formula & symmetry & theory & electron effective mass [m_e] \\
\hline
Li2BeSi & F-43m & GGA-PBEsol & 0.43 \\
Cs$_{2}$SnCd$_{2}$Te$_{4}$ & #12 & DFT-LDA & 0.30 \\